Simulation summary

| formula | symmetry | system | method | remark | result | experimental value |
|---|---|---|---|---|---|---|
| tetragonal Ag1 Al1 Te4 Zn2 | #121 | In_Al defect, 1/4 substitution | DD-r2SCANH | - | computed max. energy gap near E_F 2.001 eV; computed HOMO-LUMO energy gap ΔE_HL 2.001 eV | - |
| cubic Ca6 O8 Sn1 | #225 | S_O defect (6-fold site), 1/16 substitution | GW (G0W0 from HSE06) | - | computed max. energy gap near E_F 5.212 eV; computed HOMO-LUMO energy gap ΔE_HL 5.212 eV | - |
| orthorhombic Au2 Se4 Si1 Sr1 | #23 | Sb_Se defect, x_Sb = 6.25% | BEEF-vdW | - | computed max. energy gap near E_F 0.504 eV; computed HOMO-LUMO energy gap ΔE_HL 0.000 eV | - |
| Pb5STe4 | C2/m | - | revTPSS | - | computed max. energy gap near E_F 0.734 eV; computed HOMO-LUMO energy gap ΔE_HL 0.734 eV | - |
| cubic Co1 K2 N6 Na1 O12 | #202 | - | LDA | - | computed max. energy gap near E_F 2.515 eV; computed HOMO-LUMO energy gap ΔE_HL 2.515 eV | - |
| Sr4GeTeI2 | P2/m | P substituting for Ge, 1 in 4 | r2SCAN | - | computed max. energy gap near E_F 0.457 eV; computed HOMO-LUMO energy gap ΔE_HL 0.000 eV | - |
| hexagonal As1 Cs3 | #185 | neutral V_As defect, supercell of 24 atoms | HSE06 | - | computed max. energy gap near E_F 0.300 eV; computed HOMO-LUMO energy gap ΔE_HL 0.000 eV | - |
| trigonal C1 Si1 | #156 | Be_Si defect (site 1 of 5), x_Be = 20% | PBEsol | - | computed max. energy gap near E_F 0.728 eV; computed HOMO-LUMO energy gap ΔE_HL 0.000 eV | undoped C1 Si1 (phase not stated): band gap = 3.3 eV |
| triclinic CaGe2O5 | - | - | GW (G0W0 from r2SCAN) | - | computed max. energy gap near E_F 5.187 eV; computed HOMO-LUMO energy gap ΔE_HL 5.187 eV | - |
| Cd4AlZn7S12 | P3m1 | middle pair | HSE06 | - | computed max. energy gap near E_F 2.307 eV; computed HOMO-LUMO energy gap ΔE_HL 0.000 eV | - |
| monoclinic Al2 Ga4 P3 Sb3 | #8 | In_Al defect (next to 2 P and 2 Sb), 1/6 substitution | DD-r2SCANH+SOC | - | computed max. energy gap near E_F 1.122 eV; computed HOMO-LUMO energy gap ΔE_HL 1.122 eV | - |
| trigonal Al5 As4 Ga1 Sb2 | #156 | Zn_Al defect (site 2 of 5), 1/20 substitution | SCAN+rVV10 | doubtful: the moment doesn't fit the electron count, so bands are partly filled on this k-mesh | computed max. energy gap near E_F 0.461 eV; computed HOMO-LUMO energy gap ΔE_HL 0.000 eV | - |
| monoclinic In1 O6 Sc3 | #8 | Zn_Sc defect (site 1 of 3), x_Zn = 11.1% | HSEsol | - | computed max. energy gap near E_F 4.151 eV; computed HOMO-LUMO energy gap ΔE_HL 0.641 eV; M_tot per cell 1 μB; largest single-site spin moment (m_max) 0.238 μB | - |
| Na4Ca2Ge2ICl11 | P1 | middle pair | HSE06 | - | computed max. energy gap near E_F 4.626 eV; computed HOMO-LUMO energy gap ΔE_HL 4.626 eV; energy of the pair relative to the two isolated defects -0.034 eV | - |
| trigonal Cd1 Hg1 Mg2 Te4 | #156 | In_Hg defect, 1/4 substitution | HSE06 | doubtful: the k-mesh, or the interpolation on it, may be too coarse | computed max. energy gap near E_F 1.137 eV | - |
| In2Al4PSb5 | P1 | - | r2SCAN | - | computed max. energy gap near E_F 0.726 eV; computed HOMO-LUMO energy gap ΔE_HL 0.726 eV | - |